{"compound": "Ca2CdI5Br", "space_group": "Cm", "method": "SevenNet-l3i5+D3(BJ) (machine-learned potential)", "arithmetic mean of the Voigt and Reuss shear moduli [GPa]": 6.33, "VRH-averaged elastic modulus E [GPa]": 16.56, "maximum phonon frequency at Γ (simulation cell) [cm⁻¹]": 191.6, "mixing enthalpy with respect to C2/m Ca2CdI6 and C2/m Ca2CdBr6 [meV per atom]": 3.635, "Poisson's ratio from the Hill-averaged bulk and shear moduli": 0.309}
{"compound": "cubic strontium disilicide", "method": "PET-OMAD-S (machine-learned potential)", "arithmetic mean of the Voigt and Reuss shear moduli [GPa]": 30.91, "VRH-averaged elastic modulus E [GPa]": 78.77, "c11 [GPa]": 83.87, "c12 [GPa]": 45.30, "c44 [GPa]": 42.41, "maximum phonon frequency at Γ (simulation cell) [cm⁻¹]": 419.3}
{"compound": "W2AgCuAl8", "space_group": "P312", "method": "MACE-MPA-0 (machine-learned potential)", "arithmetic mean of the Voigt and Reuss shear moduli [GPa]": 51.03, "VRH-averaged elastic modulus E [GPa]": 135.7, "c11 [GPa]": 172.2, "c12 [GPa]": 111.0, "c13 [GPa]": 93.30, "c33 [GPa]": 269.4}
{"compound": "Hf2N2Se", "space_group": "P63/mmc", "method": "PET-OMAD-S (machine-learned potential)", "arithmetic mean of the Voigt and Reuss shear moduli [GPa]": 80.17, "VRH-averaged elastic modulus E [GPa]": 206.7, "c11 [GPa]": 279.9, "c12 [GPa]": 138.4, "c13 [GPa]": 91.88, "c33 [GPa]": 271.9}
{"compound": "ordered GaP0.25As0.5Sb0.25", "space_group": "P-4m2", "method": "GFN1-xTB (tight binding)", "arithmetic mean of the Voigt and Reuss shear moduli [GPa]": 27.59, "VRH-averaged elastic modulus E [GPa]": 71.73, "c11 [GPa]": 100.0, "c12 [GPa]": 32.73, "c13 [GPa]": 46.08, "c33 [GPa]": 87.86}
{"compound": "ZnAl2SnN4", "space_group": "I-4", "method": "MACE-MPA-0 (machine-learned potential)", "arithmetic mean of the Voigt and Reuss shear moduli [GPa]": 85.80, "VRH-averaged elastic modulus E [GPa]": 220.9, "c11 [GPa]": 234.6, "c12 [GPa]": 142.7, "c13 [GPa]": 141.0, "c33 [GPa]": 237.8}
{"compound": "Cu2HgSnS2Se2", "space_group": "C2", "method": "DFT (PBEsol)", "arithmetic mean of the Voigt and Reuss shear moduli [GPa]": 22.86, "VRH-averaged elastic modulus E [GPa]": 61.69, "Poisson's ratio from the Hill-averaged bulk and shear moduli": 0.349, "polycrystalline longitudinal elastic wave velocity vl [km/s]": 3.991, "transverse acoustic velocity vT in polycrystalline form [km/s]": 1.922, "ΘD (elastic) [K]": 228.1}
{"compound": "MoRu2IrAl2", "space_group": "I4mm", "method": "PET-OMAD-S (machine-learned potential)", "arithmetic mean of the Voigt and Reuss shear moduli [GPa]": 117.3, "VRH-averaged elastic modulus E [GPa]": 303.0, "maximum phonon frequency at Γ (simulation cell) [cm⁻¹]": 386.3, "mixing enthalpy with respect to P4/mmm MoIr3Al2 and P4/mmm MoRu3Al2 [meV per atom]": -6.738, "Poisson's ratio from the Hill-averaged bulk and shear moduli": 0.291, "polycrystalline longitudinal elastic wave velocity vl [km/s]": 5.993}
{"compound": "HfZrC", "space_group": "Pmn21", "method": "PET-OMat-S (machine-learned potential)", "arithmetic mean of the Voigt and Reuss shear moduli [GPa]": 94.15, "VRH-averaged elastic modulus E [GPa]": 237.2, "Poisson's ratio from the Hill-averaged bulk and shear moduli": 0.260, "polycrystalline longitudinal elastic wave velocity vl [km/s]": 5.590, "transverse acoustic velocity vT in polycrystalline form [km/s]": 3.185, "ΘD (elastic) [K]": 411.5}
{"compound": "BeCdSn2Bi4", "space_group": "I-4", "method": "PET-OMAD-S (machine-learned potential)", "arithmetic mean of the Voigt and Reuss shear moduli [GPa]": 13.98, "VRH-averaged elastic modulus E [GPa]": 37.49, "c11 [GPa]": 50.13, "c12 [GPa]": 32.83, "c13 [GPa]": 33.75, "c33 [GPa]": 53.06}
{"compound": "Cs4Au2PAs", "space_group": "Amm2", "method": "PET-MAD-S 1.6 (machine-learned potential)", "arithmetic mean of the Voigt and Reuss shear moduli [GPa]": 6.63, "VRH-averaged elastic modulus E [GPa]": 17.65, "maximum phonon frequency at Γ (simulation cell) [cm⁻¹]": 281.6, "Poisson's ratio from the Hill-averaged bulk and shear moduli": 0.332, "polycrystalline longitudinal elastic wave velocity vl [km/s]": 2.110, "transverse acoustic velocity vT in polycrystalline form [km/s]": 1.058}
{"compound": "CaMgPd2O6", "space_group": "Amm2", "method": "DFT (PBEsol)", "arithmetic mean of the Voigt and Reuss shear moduli [GPa]": 36.89, "VRH-averaged elastic modulus E [GPa]": 102.3, "Poisson's ratio from the Hill-averaged bulk and shear moduli": 0.387, "polycrystalline longitudinal elastic wave velocity vl [km/s]": 5.816, "transverse acoustic velocity vT in polycrystalline form [km/s]": 2.499}